Simulation summary

* Te-doped InP (F-43m, 6.25% of P sites substituted, 1.2×10²¹ cm⁻³), periodic array of neutral dopants, at the undoped r2SCAN+rVV10 lattice, no spin-orbit coupling: TASK on r2SCAN geometries (remark: not checked against measurements) change in VBM energy due to doping, with the host atom cores as reference -0.074 eV, unfolded spectral weight of the valence band maximum 99 %, Te character of the VBM 5.8 %, EC(doped) − EC(undoped) with the host cores aligned -0.094 eV, unfolded spectral weight of the conduction band minimum 90 %, Te contribution to the conduction band minimum 1.1 %
* InGaZnO4:Be (R3m) at a doping concentration of 7.7×10²⁰ cm⁻³ (6.25% of Zn replaced), crystal with Ga and Zn in separate layers, periodic array of neutral dopants, at the undoped r2SCAN lattice, no spin-orbit coupling: LAK on r2SCAN geometries (remark: not checked against measurements) change in VBM energy due to doping, with the host atom cores as reference -0.033 eV, unfolded spectral weight of the valence band maximum 88 %, Be character of the VBM 0.1 %, EC(doped) − EC(undoped) with the host cores aligned 0.005 eV, unfolded spectral weight of the conduction band minimum 100 %, Be contribution to the conduction band minimum 0.3 %
* InGaZnO4 (R3m) with Ca on 11.1% of the Zn sites (1.4×10²¹ cm⁻³), crystal with Ga and Zn in separate layers, periodic array of neutral dopants, at the undoped r2SCAN lattice, no spin-orbit coupling: TASK on r2SCAN geometries (remark: not checked against measurements) change in VBM energy due to doping, with the host atom cores as reference -0.082 eV, unfolded spectral weight of the valence band maximum 89 %, Ca character of the VBM 0.6 %, EC(doped) − EC(undoped) with the host cores aligned 0.082 eV, unfolded spectral weight of the conduction band minimum 97 %, Ca contribution to the conduction band minimum 0.3 %
* 2H-WSe2 (P63/mmc) with 12.5% of the W atoms replaced by Nb (2.0×10²¹ cm⁻³), bulk layered crystal, periodic array of neutral dopants, at the undoped r2SCAN+rVV10 lattice, no spin-orbit coupling: HSE06 on r2SCAN+rVV10 geometries (remark: not checked against measurements) change in VBM energy due to doping, with the host atom cores as reference 0.267 eV, unfolded spectral weight of the valence band maximum 92 %, Nb character of the VBM 12 %, VBM exchange splitting ΔEex (minority − majority) 0.165 eV, EC(doped) − EC(undoped) with the host cores aligned 0.094 eV, unfolded spectral weight of the conduction band minimum 96 %
* In2O3 (Ia-3) at a substitutional Si doping level of 1.9×10²¹/cm³ (6.25% of In positions), periodic array of neutral dopants, site beside 6 O, at the undoped r2SCAN lattice, site symmetry -3, no spin-orbit coupling: DFT-r2SCAN (remark: not checked against measurements; another form is close in energy, and other methods may prefer it) change in VBM energy due to doping, with the host atom cores as reference 0.005 eV, unfolded spectral weight of the valence band maximum 77 %, Si character of the VBM 0.1 %, EC(doped) − EC(undoped) with the host cores aligned -0.121 eV, unfolded spectral weight of the conduction band minimum 97 %, Si contribution to the conduction band minimum 1.9 %
* Ge (Fd-3m) with Al on 1.85% of the Ge sites (8.1×10²⁰ cm⁻³), periodic array of neutral dopants, at the undoped r2SCAN lattice, no spin-orbit coupling, conduction band edge taken at L: LAK on r2SCAN geometries (remark: not checked against measurements) change in VBM energy due to doping, with the host atom cores as reference 0.096 eV, unfolded spectral weight of the valence band maximum 97 %, Al character of the VBM 1.8 %, EC(doped) − EC(undoped) with the host cores aligned 0.075 eV, unfolded spectral weight of the conduction band minimum 97 %, Al contribution to the conduction band minimum 0.5 %
* InGaZnO4 (space group R3m) doped with 3.1×10²¹ cm⁻³ Y on 25% of the Ga sites, crystal with Ga and Zn in separate layers, periodic array of neutral dopants, at the undoped r2SCAN lattice, no spin-orbit coupling: HSE06 on r2SCAN geometries (remark: not checked against measurements) change in VBM energy due to doping, with the host atom cores as reference 0.023 eV, unfolded spectral weight of the valence band maximum 93 %, Y character of the VBM 0.7 %, EC(doped) − EC(undoped) with the host cores aligned 0.188 eV, unfolded spectral weight of the conduction band minimum 89 %, Y contribution to the conduction band minimum 2.8 %
* F-doped ZnO (P63mc, 1.39% of O sites substituted, 5.9×10²⁰ cm⁻³), periodic array of neutral dopants, at the undoped r2SCAN lattice, no spin-orbit coupling: TASK on r2SCAN geometries (remark: not checked against measurements) change in VBM energy due to doping, with the host atom cores as reference -0.015 eV, unfolded spectral weight of the valence band maximum 97 %, F character of the VBM 0.0 %, EC(doped) − EC(undoped) with the host cores aligned -0.059 eV, unfolded spectral weight of the conduction band minimum 99 %, F contribution to the conduction band minimum 0.3 %
* Si3Ge:Sb (P-4m2, [Sb] = 3.8×10²⁰ cm⁻³, 3.12% of Ge sites), ordered alloy, periodic array of neutral dopants, at the undoped r2SCAN lattice, no spin-orbit coupling: DFT-r2SCAN (remark: not checked against measurements) change in VBM energy due to doping, with the host atom cores as reference -0.021 eV, unfolded spectral weight of the valence band maximum 100 %, Sb character of the VBM 1.2 %, EC(doped) − EC(undoped) with the host cores aligned -0.067 eV, unfolded spectral weight of the conduction band minimum 97 %, Sb contribution to the conduction band minimum 4.0 %
* SnO2 (P42/mnm) with Hf on 3.12% of the Sn sites (8.6×10²⁰ cm⁻³), periodic array of neutral dopants, at the undoped r2SCAN lattice, no spin-orbit coupling: LAK on r2SCAN geometries (remark: not checked against measurements) change in VBM energy due to doping, with the host atom cores as reference 0.001 eV, unfolded spectral weight of the valence band maximum 100 %, Hf character of the VBM 0.0 %, EC(doped) − EC(undoped) with the host cores aligned 0.111 eV, unfolded spectral weight of the conduction band minimum 97 %, Hf contribution to the conduction band minimum 0.6 %
* P63mc 4H-SiC with 2.08% N occupancy of the Si sublattice (1.0×10²¹ cm⁻³), periodic array of neutral dopants, site beside 4 C (hexagonal), at the undoped r2SCAN lattice, site symmetry 3m, no spin-orbit coupling: LAK on r2SCAN geometries (remark: not checked against measurements; another form is close in energy, and other methods may prefer it) change in VBM energy due to doping, with the host atom cores as reference -0.012 eV, unfolded spectral weight of the valence band maximum 97 %, N character of the VBM 0.3 %, VBM exchange splitting ΔEex (minority − majority) 0.016 eV, EC(doped) − EC(undoped) with the host cores aligned 0.049 eV, unfolded spectral weight of the conduction band minimum 95 %
* tantalum-doped SnO2 (P42/mnm) with [Ta_Sn] = 8.6×10²⁰ cm⁻³ (3.12% of that sublattice), periodic array of neutral dopants, at the undoped r2SCAN lattice, no spin-orbit coupling: TASK on r2SCAN geometries (remark: not checked against measurements) change in VBM energy due to doping, with the host atom cores as reference -0.036 eV, unfolded spectral weight of the valence band maximum 98 %, Ta character of the VBM 0.0 %, EC(doped) − EC(undoped) with the host cores aligned 0.039 eV, unfolded spectral weight of the conduction band minimum 98 %, Ta contribution to the conduction band minimum 0.9 %
* hexagonal ZnO (P63mc) with Sc substituting for 2.78% of the Zn atoms (1.2×10²¹ cm⁻³), periodic array of neutral dopants, at the undoped r2SCAN lattice, no spin-orbit coupling: DFT-r2SCAN (remark: not checked against measurements) change in VBM energy due to doping, with the host atom cores as reference -0.027 eV, unfolded spectral weight of the valence band maximum 89 %, Sc character of the VBM 0.2 %, EC(doped) − EC(undoped) with the host cores aligned 0.016 eV, unfolded spectral weight of the conduction band minimum 99 %, Sc contribution to the conduction band minimum 1.1 %
* In-doped SiGe (F-43m, 3.7×10²⁰ cm⁻³, 1.56% of Ge sites substituted), ordered alloy, periodic array of neutral dopants, at the undoped r2SCAN lattice, no spin-orbit coupling: LAK on r2SCAN geometries (remark: not checked against measurements) change in VBM energy due to doping, with the host atom cores as reference 0.116 eV, unfolded spectral weight of the valence band maximum 87 %, In character of the VBM 5.1 %, EC(doped) − EC(undoped) with the host cores aligned 0.027 eV, unfolded spectral weight of the conduction band minimum 99 %, In contribution to the conduction band minimum 0.5 %
* SiGe (F-43m) with Sb on 6.25% of the Ge sites (1.5×10²¹ cm⁻³), ordered alloy, periodic array of neutral dopants, at the undoped r2SCAN lattice, no spin-orbit coupling: HSE06 on r2SCAN geometries (remark: not checked against measurements) change in VBM energy due to doping, with the host atom cores as reference -0.081 eV, unfolded spectral weight of the valence band maximum 99 %, Sb character of the VBM 5.0 %, EC(doped) − EC(undoped) with the host cores aligned -0.140 eV, unfolded spectral weight of the conduction band minimum 97 %, Sb contribution to the conduction band minimum 7.9 %
* In2O3 (Ia-3) at a substitutional Cl doping level of 1.9×10²¹/cm³ (4.17% of O positions), periodic array of neutral dopants, at the undoped r2SCAN lattice, no spin-orbit coupling: LAK on r2SCAN geometries (remark: not checked against measurements) change in VBM energy due to doping, with the host atom cores as reference -0.064 eV, unfolded spectral weight of the valence band maximum 94 %, Cl character of the VBM 1.3 %, EC(doped) − EC(undoped) with the host cores aligned 0.004 eV, unfolded spectral weight of the conduction band minimum 97 %, Cl contribution to the conduction band minimum 1.6 %
* 2H-MoS2 (P63/mmc) with V on 2% of the Mo sites (3.7×10²⁰ cm⁻³), bulk layered crystal, periodic array of neutral dopants, at the undoped r2SCAN+rVV10 lattice, no spin-orbit coupling: TASK on r2SCAN+rVV10 geometries (remark: not checked against measurements) change in VBM energy due to doping, with the host atom cores as reference 0.054 eV, unfolded spectral weight of the valence band maximum 97 %, V character of the VBM 3.7 %, EC(doped) − EC(undoped) with the host cores aligned 0.019 eV, unfolded spectral weight of the conduction band minimum 98 %, V contribution to the conduction band minimum 0.9 %
* In2O3 (Ia-3) at a substitutional Ga doping level of 1.9×10²¹/cm³ (6.25% of In positions), periodic array of neutral dopants, site beside 6 O, at the undoped r2SCAN lattice, site symmetry -3, no spin-orbit coupling: TASK on r2SCAN geometries (remark: not checked against measurements; another form is close in energy, and other methods may prefer it) change in VBM energy due to doping, with the host atom cores as reference 0.034 eV, unfolded spectral weight of the valence band maximum 96 %, Ga character of the VBM 0.6 %, EC(doped) − EC(undoped) with the host cores aligned -0.017 eV, unfolded spectral weight of the conduction band minimum 100 %, Ga contribution to the conduction band minimum 3.5 %
* Si3Ge:Bi (P-4m2, [Bi] = 2.5×10²⁰ cm⁻³, 2.08% of Ge sites), ordered alloy, periodic array of neutral dopants, at the undoped r2SCAN lattice, no spin-orbit coupling: DFT-r2SCAN (remark: not checked against measurements) change in VBM energy due to doping, with the host atom cores as reference -0.009 eV, unfolded spectral weight of the valence band maximum 100 %, Bi character of the VBM 0.8 %, EC(doped) − EC(undoped) with the host cores aligned -0.088 eV, unfolded spectral weight of the conduction band minimum 93 %, Bi contribution to the conduction band minimum 4.7 %
* ZnO (P63mc) with Sn on 2.78% of the Zn sites (1.2×10²¹ cm⁻³), periodic array of neutral dopants, at the undoped r2SCAN lattice, no spin-orbit coupling: DFT-r2SCAN (remark: not checked against measurements) change in VBM energy due to doping, with the host atom cores as reference -0.011 eV, unfolded spectral weight of the valence band maximum 93 %, Sn character of the VBM 0.1 %
* β-Ga2O3 (space group C2/m) doped with 6.3×10²⁰ cm⁻³ Hf substituting for 1.67% of the Ga, periodic array of neutral dopants, site beside 6 O, at the undoped r2SCAN lattice, no spin-orbit coupling: LAK on r2SCAN geometries (remark: not checked against measurements) change in VBM energy due to doping, with the host atom cores as reference -0.028 eV, unfolded spectral weight of the valence band maximum 98 %, Hf character of the VBM 0.0 %, EC(doped) − EC(undoped) with the host cores aligned 0.020 eV, unfolded spectral weight of the conduction band minimum 99 %, Hf contribution to the conduction band minimum 0.4 %
* P63mc 4H-SiC with 2.08% P occupancy of the Si sublattice (1.0×10²¹ cm⁻³), periodic array of neutral dopants, site beside 4 C (quasi-cubic), at the undoped r2SCAN lattice, site symmetry 3m, no spin-orbit coupling: TASK on r2SCAN geometries (remark: not checked against measurements; another form is close in energy, and other methods may prefer it) change in VBM energy due to doping, with the host atom cores as reference -0.036 eV, unfolded spectral weight of the valence band maximum 99 %, P character of the VBM 0.5 %, EC(doped) − EC(undoped) with the host cores aligned -0.065 eV, unfolded spectral weight of the conduction band minimum 99 %, P contribution to the conduction band minimum 3.4 %
* Bi-doped SiGe (F-43m, 6.25% of Si sites substituted, 1.5×10²¹ cm⁻³), ordered alloy, periodic array of neutral dopants, at the undoped r2SCAN lattice, no spin-orbit coupling: TASK on r2SCAN geometries (remark: not checked against measurements) change in VBM energy due to doping, with the host atom cores as reference -0.042 eV, unfolded spectral weight of the valence band maximum 96 %, Bi character of the VBM 5.8 %, EC(doped) − EC(undoped) with the host cores aligned -0.182 eV, unfolded spectral weight of the conduction band minimum 83 %, Bi contribution to the conduction band minimum 10 %
* Ge (Fd-3m) substitutionally doped with 1.4×10²¹ cm⁻³ Sn (3.12 at.%), periodic array of neutral dopants, at the undoped r2SCAN lattice, no spin-orbit coupling, conduction band edge taken at L: TASK on r2SCAN geometries (remark: not checked against measurements) change in VBM energy due to doping, with the host atom cores as reference 0.043 eV, unfolded spectral weight of the valence band maximum 98 %, Sn character of the VBM 4.5 %, EC(doped) − EC(undoped) with the host cores aligned 0.036 eV, unfolded spectral weight of the conduction band minimum 97 %, Sn contribution to the conduction band minimum 2.3 %
* P63mc 4H-SiC with 6.25% Ge occupancy of the Si sublattice (3.0×10²¹ cm⁻³), periodic array of neutral dopants, site beside 4 C (hexagonal), at the undoped r2SCAN lattice, site symmetry 3m, no spin-orbit coupling: TASK on r2SCAN geometries (remark: not checked against measurements; another form is close in energy, and other methods may prefer it) change in VBM energy due to doping, with the host atom cores as reference 0.033 eV, unfolded spectral weight of the valence band maximum 97 %, Ge character of the VBM 3.2 %, EC(doped) − EC(undoped) with the host cores aligned 0.069 eV, unfolded spectral weight of the conduction band minimum 98 %, Ge contribution to the conduction band minimum 3.1 %
* Zn-doped InAs (F-43m, 5.6×10²⁰ cm⁻³, 3.12% of In sites substituted), periodic array of neutral dopants, at the undoped r2SCAN+rVV10 lattice, no spin-orbit coupling: DFT-r2SCAN (remark: not checked against measurements) change in VBM energy due to doping, with the host atom cores as reference 0.049 eV, unfolded spectral weight of the valence band maximum 99 %, Zn character of the VBM 1.2 %, EC(doped) − EC(undoped) with the host cores aligned 0.054 eV, unfolded spectral weight of the conduction band minimum 100 %, Zn contribution to the conduction band minimum 1.2 %
* 2H-MoSe2 (P63/mmc) with Nb on 12.5% of the Mo sites (2.0×10²¹ cm⁻³), bulk layered crystal, periodic array of neutral dopants, at the undoped r2SCAN+rVV10 lattice, no spin-orbit coupling: TASK on r2SCAN+rVV10 geometries (remark: not checked against measurements) change in VBM energy due to doping, with the host atom cores as reference 0.193 eV, unfolded spectral weight of the valence band maximum 91 %, Nb character of the VBM 10 %, VBM exchange splitting ΔEex (minority − majority) 0.045 eV, EC(doped) − EC(undoped) with the host cores aligned 0.087 eV, unfolded spectral weight of the conduction band minimum 92 %
* Si3Ge (P-4m2) with P on 0.694% of the Si sites (2.5×10²⁰ cm⁻³), ordered alloy, periodic array of neutral dopants, site beside 4 Si, at the undoped r2SCAN lattice, site symmetry -42m, no spin-orbit coupling: TASK on r2SCAN geometries (remark: not checked against measurements; another form is close in energy, and other methods may prefer it) change in VBM energy due to doping, with the host atom cores as reference -0.016 eV, unfolded spectral weight of the valence band maximum 98 %, P character of the VBM 0.3 %, EC(doped) − EC(undoped) with the host cores aligned -0.027 eV, unfolded spectral weight of the conduction band minimum 100 %, P contribution to the conduction band minimum 0.5 %
* Se-doped InP (F-43m, 7.3×10²⁰ cm⁻³, 3.7% of P sites substituted), periodic array of neutral dopants, at the undoped r2SCAN+rVV10 lattice, no spin-orbit coupling: LAK on r2SCAN geometries (remark: not checked against measurements) change in VBM energy due to doping, with the host atom cores as reference -0.062 eV, unfolded spectral weight of the valence band maximum 98 %, Se character of the VBM 1.5 %, EC(doped) − EC(undoped) with the host cores aligned -0.106 eV, unfolded spectral weight of the conduction band minimum 96 %, Se contribution to the conduction band minimum 2.6 %
* O-doped GaAs (F-43m, 8.1×10²⁰ cm⁻³, 3.7% of As sites substituted), periodic array of neutral dopants, at the undoped r2SCAN lattice, no spin-orbit coupling: HSE06 on r2SCAN geometries (remark: not checked against measurements; its carriers are neither clearly free nor bound) change in VBM energy due to doping, with the host atom cores as reference -0.074 eV, unfolded spectral weight of the valence band maximum 92 %, O character of the VBM 0.9 %
* InAs (F-43m) with Sc on 6.25% of the In sites (1.1×10²¹ cm⁻³), periodic array of neutral dopants, at the undoped r2SCAN+rVV10 lattice, no spin-orbit coupling: LAK on r2SCAN geometries (remark: not checked against measurements) change in VBM energy due to doping, with the host atom cores as reference -0.141 eV, unfolded spectral weight of the valence band maximum 90 %, Sc character of the VBM 5.7 %, EC(doped) − EC(undoped) with the host cores aligned 0.192 eV, unfolded spectral weight of the conduction band minimum 93 %, Sc contribution to the conduction band minimum 1.1 %
* Be-doped InP (F-43m, 6.25% of In sites substituted, 1.2×10²¹ cm⁻³), periodic array of neutral dopants, at the undoped r2SCAN+rVV10 lattice, no spin-orbit coupling: TASK on r2SCAN geometries (remark: not checked against measurements) change in VBM energy due to doping, with the host atom cores as reference 0.072 eV, unfolded spectral weight of the valence band maximum 96 %, Be character of the VBM 0.7 %, EC(doped) − EC(undoped) with the host cores aligned 0.076 eV, unfolded spectral weight of the conduction band minimum 99 %, Be contribution to the conduction band minimum 1.3 %